Computed values

According to HSE06+D3, LiSnI3 (No. 36) has a calculated electronic band gap of 2.71 eV.

At the DFT (r2SCAN) level, Sc2TeO6 (P321) shows a max. principal κ_L (300 K, BTE, r2SCAN) of 7.89 W m⁻¹ K⁻¹.

At the DFT (r2SCAN) level, ZnBe3Te4 (P-43m) shows a κ_lat along the a axis at 300 K from the phonon Boltzmann equation in r2SCAN of 24.18 W m⁻¹ K⁻¹, a r2SCAN lattice thermal conductivity κ_L in the b direction at 300 K from the phonon Boltzmann equation of 24.18 W m⁻¹ K⁻¹, a lattice thermal conductivity κ_L in the c direction at 300 K from the phonon BTE with the r2SCAN functional of 24.18 W m⁻¹ K⁻¹, a phonon mean free path at 50% cumulative lattice thermal conductivity at 300 K (BTE, r2SCAN) of 140.9 nm, a directionally averaged lattice thermal conductivity κ_l at 300 K for a monoisotopic composition (Peierls–Boltzmann equation, r2SCAN) of 27.29 W m⁻¹ K⁻¹ and a r2SCAN four-phonon scattering fraction for heat-carrying modes at 300 K of 8.3 %.

According to DFT (r2SCAN), Mn2Co3Si (No. 65) has a largest atom-resolved magnetic moment of 3.30 μB, a magnetization of 1.59 T, an absolute value of the spin polarization at E_F of 71 % and an energy advantage of parallel spin alignment over the best alternative arrangement of 41 meV per magnetic atom.

At the DFT (r2SCAN) level, Er3Cu2Ga3 (No. 63) shows a Drude plasma frequency calculated with r2SCAN of 3.30 eV, a line resistivity at 8 nm linewidth and 300 K (square cross-section, r2SCAN) of 38.5 μΩ-cm, a ρ_ph(77 K) from Ziman's formula with r2SCAN of 9.25 μΩ-cm, a Drude mean free time of electrons at 300 K from the r2SCAN functional of 9.5 fs, a r2SCAN phonon-limited TCR at 300 K of 0.348 % per K and a resistivity anisotropy ρ_max/ρ_min (r2SCAN) of 2.73.

At the DFT (r2SCAN) level, Fe2Co2Al7 (C2/m) shows a magnetic moment per atom of 0.46 μB/atom.

At the DFT (r2SCAN) level, Zr2TaC (R-3m) shows a heat of formation of -0.35 eV per atom.

According to DFT (r2SCAN), the Ti2ZnAl(2 0 3) surface (No. 123) has a vacuum work function of 4.23 eV.

According to hybrid DFT (HSE06), Pr3TbO6 (R-3) (remark: 4f levels left out) has a calculated electronic band gap of 5.35 eV.

At the DFT (r2SCAN) level, K2GeSe3 (No. 2) shows an atomic volume of 31.9 A^3/atom.

According to DFT (r2SCAN), zincblende CoO has a magnetic moment per atom of 0.00 μB/atom.

At the DFT (r2SCAN) level, LiMgCr4Se8 (No. 216) shows a G of 16 GPa and a Young modulus of 43 GPa.

At the DFT (PBEsol) level, La4Al3O10 (I4/mmm) (wavelength: 555, thickness: 200) shows a b* of -3, a C*_ab of 4, a solar absorptance of a flat surface of 83 %, a daylight transmittance at a film thickness of 200 nm of 23 %, a hyperbolic bandwidth of 0.29 eV and a ΔR between polarizations at 555 nm of 2 points.

According to AMSET without the carriers' screening of phonons (r2SCAN's bands fitted to HSE06's, with spin-orbit coupling), SbS2 (No. 12) has a POP share of the total electron scattering rate at 600 K (pure crystal) of 95 %, an n-type power factor anisotropy at 600 K (AMSET, best-axis peak over worst-axis value at the same doping) of 16.3, a maximum n-type power factor along the best axis at 600 K (AMSET) of 15.4 μW/(cm K²), an electrical conductivity σ calculated with AMSET for 10¹⁹ cm⁻³ electron doping at 600 K of 19 S/cm and an AMSET carrier mobility at an n-type doping level of 10¹⁹ cm⁻³ and T = 600 K of 12 cm²/Vs.

According to r2SCAN, for the best-conducting or the mean polarisation, ZrFe4Al (No. 216) (remark: above a zero of ε1 at 0.43 eV that is too damped to count) has a lowest plasmon resonance energy (max-conductivity or avg. polarization) of 18.27 eV.

At the r2SCAN+D4 level, wurtzite-stannite Cu2CdGeS4 (Pmn21) shows a magnetic moment per atom of 0.00 μB/atom.